Calculated properties

tetragonal RhPdAs (space group P4/nmm) by HSE06 -> E_form -0.7 eV/atom
monoclinic Ge2P3N (space group P2_1) by optB88-vdW -> E_form 0.1 eV/atom
tetragonal Ta3MoV2C6 (space group P4mm) by PBEsol -> E_form -0.5 eV/atom
rhombohedral Co4P4Se3S (space group R3) by r²SCAN+rVV10 -> E_form -0.5 eV/atom